TaZrS4 in P-6m2, #187 by rVV10 -> density of states within about 0.2 eV of the Fermi level 0.465 states/eV per atom
Na2CdPb in F-43m, #216 by r²SCAN -> density of states within about 0.2 eV of the Fermi level 0.115 states/eV per atom
W3GeSi5 in Cm, #8, (001) plane strained biaxially by +2.4% by PBEsol -> density of states within about 0.2 eV of the Fermi level 0.156 states/eV per atom, energy relative to the unstrained cell 23.82 meV/atom, mean in-plane stress, positive in tension 11.17 GPa
Ni2Al in P-3m1, +2% biaxial strain in the (11-20) plane by PBE -> density of states within about 0.2 eV of the Fermi level 0.532 states/eV per atom
InGa2NAs2 in P3m1, #156 by LDA -> density of states within about 0.2 eV of the Fermi level 0.116 states/eV per atom
PdInAl in F-43m by SCAN -> density of states within about 0.2 eV of the Fermi level 0.355 states/eV per atom, mean Fermi velocity 12.05 10⁵ m/s
W2MoCrN4 in P-3m1 by r²SCAN (remark: doubtful: the average over energy may be far from the value at the Fermi level itself, and can even change the other way) -> density of states within about 0.2 eV of the Fermi level 0.435 states/eV per atom
BaSrZrNbO6 in F-43m by PBE -> density of states within about 0.2 eV of the Fermi level 0.219 states/eV per atom
LaHg2 in P6/mmm by WC -> density of states within about 0.2 eV of the Fermi level 0.697 states/eV per atom, mean Fermi velocity 5.456 10⁵ m/s
Au (gold) in Fm-3m, #225 by WC -> density of states within about 0.2 eV of the Fermi level 0.295 states/eV per atom, mean Fermi velocity 13.08 10⁵ m/s
WC-type vanadium nitride in P-6m2, #187, +1% axial strain in the [1-100] direction by LDA (remark: doubtful) -> density of states within about 0.2 eV of the Fermi level 0.166 states/eV per atom
ZrTaGe2 in Pmm2, #25, same cell size and shape as TiTaGe2 by LDA -> density of states within about 0.2 eV of the Fermi level 0.444 states/eV per atom, mean Fermi velocity 6.013 10⁵ m/s
CuGaS2 in P3m1, -3% biaxial strain in the (0001) plane by PBE+D3 (remark: doubtful) -> density of states within about 0.2 eV of the Fermi level 0.086 states/eV per atom
TiHfCN in P4/mmm, #123, -1.6% axial strain in the [001] direction by r²SCAN -> density of states within about 0.2 eV of the Fermi level 0.289 states/eV per atom, mean Fermi velocity 6.797 10⁵ m/s, energy relative to the unstrained cell 5.255 meV/atom, uniaxial stress, positive in tension -9.935 GPa
Ti4Hf2CN in P-3m1, #164 by PBEsol+SOC -> density of states within about 0.2 eV of the Fermi level 0.855 states/eV per atom
W (tungsten) in Im-3m, #229 by PBE -> density of states within about 0.2 eV of the Fermi level 0.459 states/eV per atom, mean Fermi velocity 8.012 10⁵ m/s, shear modulus (Hill average) 150.0 GPa, Young's modulus (Hill average) 386.5 GPa, elastic constant C11 514.3 GPa, elastic constant C12 199.3 GPa [lab value: shear modulus = 161 GPa (polycrystal, 293 K), Young's modulus = 390 GPa (fiber), C11 = 523 GPa (cubic, single crystal, 298 K, adiabatic), C12 = 198 GPa (bcc, single crystal, 298 K)]
MnFe3 in P4/mmm, #123 by PBEsol -> density of states within about 0.2 eV of the Fermi level 1.022 states/eV per atom, mean Fermi velocity 2.474 10⁵ m/s, spin polarisation near the Fermi level 42.14 %, largest spin moment on one atom 2.359 μB, energy relative to the Cmmm structure 9.01 meV/atom
BaMnPAs in I4/mmm, +1.6% biaxial strain in the (110) plane by PBEsol (remark: doubtful) -> density of states within about 0.2 eV of the Fermi level 0.396 states/eV per atom, energy relative to the unstrained cell 4.763 meV/atom
IrPd3GeSi3 in Pm by LDA (VWN) -> density of states within about 0.2 eV of the Fermi level 0.235 states/eV per atom
TaIr2Ag in Fm-3m, #225 by SCAN (remark: doubtful) -> density of states within about 0.2 eV of the Fermi level 0.217 states/eV per atom
Mo2NbN3 in P-6, #174, -1.5% axial strain in the [0001] direction by PBEsol -> density of states within about 0.2 eV of the Fermi level 0.786 states/eV per atom, energy relative to the unstrained cell 3.696 meV/atom, uniaxial stress, positive in tension -7.023 GPa
corundum-type titanium(III) oxide by r²SCAN (remark: doubtful) -> density of states within about 0.2 eV of the Fermi level 0.362 states/eV per atom
Nb3RuCN2 in I4mm, #107, under 6 GPa by AM05 -> density of states within about 0.2 eV of the Fermi level 0.551 states/eV per atom
Ag (silver) in R-3m, #166, -3% axial strain in the [1-100] direction by LDA -> density of states within about 0.2 eV of the Fermi level 0.280 states/eV per atom, mean Fermi velocity 13.20 10⁵ m/s, uniaxial stress, positive in tension -3.488 GPa
AlB3N2P2 in P3m1, +2.4% biaxial strain in the (0001) plane by GFN1-xTB (tight binding) -> density of states within about 0.2 eV of the Fermi level 0.183 states/eV per atom, energy relative to the unstrained cell 22.02 meV/atom, mean in-plane stress, positive in tension 12.43 GPa
AgVOSe in Pmm2, #25 by WC -> density of states within about 0.2 eV of the Fermi level 0.469 states/eV per atom, mean Fermi velocity 2.856 10⁵ m/s, spin polarisation near the Fermi level 59.37 %, largest spin moment on one atom 1.684 μB
YLi2B2C in I4/mmm, #139 by r²SCAN -> density of states within about 0.2 eV of the Fermi level 0.299 states/eV per atom
Sb (antimony) in Pm-3m, #221 by PW91 -> density of states within about 0.2 eV of the Fermi level 0.504 states/eV per atom, mean Fermi velocity 15.55 10⁵ m/s
TiWAl2 in Pmmm, #47, +2.25% shear, axes [001] and [010] by rev-vdW-DF2 -> density of states within about 0.2 eV of the Fermi level 0.526 states/eV per atom, mean Fermi velocity 4.150 10⁵ m/s
Os2CdZn4Ga in R-3m, #166, under 4 GPa by PBE -> density of states within about 0.2 eV of the Fermi level 0.382 states/eV per atom
HfTaNbN3 in Imm2, #44, +1.2% axial strain in the [001] direction by PBE -> density of states within about 0.2 eV of the Fermi level 0.295 states/eV per atom, energy relative to the unstrained cell 1.371 meV/atom, uniaxial stress, positive in tension 3.360 GPa
Ni3Sn2Sb2 in C2/m, -0.5% uniaxial strain along [001] by PBE -> density of states within about 0.2 eV of the Fermi level 0.438 states/eV per atom, energy relative to the unstrained cell 0.142 meV/atom, uniaxial stress, positive in tension -0.537 GPa